DFT results

compound  case  method  remark  result
a-Ga-Zn-O (cation ratio Ga:Zn = 1:5)  Zn atom (bonded to 4 O; 3.65 Å from the defect) at an O vacancy holding two H (charge 0; as two H on metals; the missing O was bonded to 1 Ga and 3 Zn; nearest metals Ga at 1.8 Å, Zn at 2.0 Å, Zn at 2.7 Å, Zn at 2.8 Å and Zn at 3.1 Å)  r²SCAN  such values missed their lab check; a learned potential made the glass; the sign means little, as η is near 1  quadrupole coupling C_Q of ⁶⁷Zn 16.8 MHz; field-gradient asymmetry η 0.95
a-Ga-Zn-O (cation ratio Ga:Zn = 1:2)  Zn atom (bonded to 4 O; 3.02 Å from the defect) at interstitial H (charge +1; as a hydroxyl; nearest metals Ga at 2.4 Å, Zn at 2.4 Å, Zn at 2.5 Å, Zn at 2.9 Å and Zn at 3.0 Å)  HSE06 on r2SCAN geometries  such values missed their lab check; a learned potential made the glass; includes a lasting rearrangement of the glass  quadrupole coupling C_Q of ⁶⁷Zn 30.0 MHz
a-Ga-Zn-O (cation ratio Ga:Zn = 1:1)  Zn atom (bonded to 4 O; 3.49 Å from the defect) at an O vacancy holding one H (charge +1; as H on metal; the missing O was bonded to 2 Ga and 1 Zn; nearest metals Ga at 1.6 Å, Ga at 2.0 Å, Zn at 2.5 Å, Zn at 3.1 Å and Zn at 3.3 Å)  LAK on r2SCAN geometries  such values missed their lab check; a learned potential made the glass; the sign means little, as η is near 1  quadrupole coupling C_Q of ⁶⁷Zn -18.8 MHz
a-In-Zn-O (cation ratio In:Zn = 1:5)  Zn atom (bonded to 4 O; 3.37 Å from the defect) at an O vacancy (charge +2; the missing O was bonded to 1 In and 2 Zn; nearest metals In at 2.1 Å, Zn at 2.3 Å, Zn at 2.4 Å, Zn at 3.1 Å and Zn at 3.1 Å)  LAK on r2SCAN geometries  such values missed their lab check; a learned potential made the glass; the sign means little, as η is near 1  quadrupole coupling C_Q of ⁶⁷Zn -13.7 MHz
a-In-Zn-O (cation ratio In:Zn = 1:2)  Zn atom (bonded to 3 O at 1.85 to 1.91 Å), defect-free, quenched sample 7  r²SCAN  such values missed their lab check; a learned potential made the glass  quadrupole coupling C_Q of ⁶⁷Zn 55.2 MHz; field-gradient asymmetry η 0.33